PtHf2Ge (space group P21/m), +1.5% biaxial strain in the (001) plane, other dimensions held | DFT-r2SCAN | DOS within ~0.2 eV of EF: 0.566 states/eV per atom | strain energy per atom: 9.785 meV/atom | average in-plane stress (tensile positive): 5.280 GPa
Zn3As2 (space group P-3m1), on the lattice of Zn3Sb2 | DFT-r2SCAN | DOS within ~0.2 eV of EF: 0.229 states/eV per atom
InSb3Se2Te4 (space group Imm2) | MS-PBEl | DOS within ~0.2 eV of EF: 0.488 states/eV per atom
Al4CuMo5 (space group P4/mmm) | BEEF-vdW | DOS within ~0.2 eV of EF: 0.714 states/eV per atom
Al, +1.12% shear strain between [001] and [110] | r²SCAN+D4 | DOS within ~0.2 eV of EF: 0.346 states/eV per atom | Fermi-surface average of vF: 15.38 10⁵ m/s | strain energy per atom: 0.263 meV/atom | shear stress: 0.554 GPa
Y3IrAl3SnGe (space group P-6), +1.5% uniaxial strain along [11-20], other dimensions held | HISS | DOS within ~0.2 eV of EF: 0.202 states/eV per atom
Pt5NiSnSi2 (space group I-4m2) | DFT-PBEsol | DOS within ~0.2 eV of EF: 0.306 states/eV per atom
Ga4V5 (space group I4/mmm), +0.75% biaxial strain in the (001) plane | DFT-PBEsol | DOS within ~0.2 eV of EF: 0.538 states/eV per atom | strain energy per atom: 0.800 meV/atom | average in-plane stress (tensile positive): 1.318 GPa
Pt2LaSbAs (space group P4/nmm) | r²SCAN+SOC | DOS within ~0.2 eV of EF: 0.311 states/eV per atom
CoTi2Te4 (space group C2/m) | BEEF-vdW | DOS within ~0.2 eV of EF: 0.801 states/eV per atom
PbZnSe2 (space group P4/mmm), on the lattice of PbCdSe2 | MS-B86bl | DOS within ~0.2 eV of EF: 0.220 states/eV per atom | Fermi-surface average of vF: 6.395 10⁵ m/s
Mo2Sr2CP2 (space group C2/m), +1% biaxial strain in the (100) plane | DFT-PBEsol | DOS within ~0.2 eV of EF: 0.670 states/eV per atom | strain energy per atom: 1.365 meV/atom | average in-plane stress (tensile positive): 1.173 GPa
Ca3Ga4Si2 (space group C2/m) | GAM | DOS within ~0.2 eV of EF: 0.325 states/eV per atom
RuRh4 (space group R-3m), on the lattice of Rh4Ni | DFT-r2SCAN | DOS within ~0.2 eV of EF: 1.094 states/eV per atom
β-Nb2C (space group P-31m) | DFT (LDA) | DOS within ~0.2 eV of EF: 0.451 states/eV per atom
CeCoGeH (space group P4/nmm), -0.8% biaxial strain in the (110) plane | DFT-r2SCAN (remark: doubtful: the average over energy may be far from the value at the Fermi level itself, and can even change the other way) | DOS within ~0.2 eV of EF: 0.921 states/eV per atom